{"formula": "SrNi2Sb2", "sg": "No. 139", "xc": "DFT (r2SCAN)", "mean screening shift of Ni 2p3/2 [eV]": -0.05}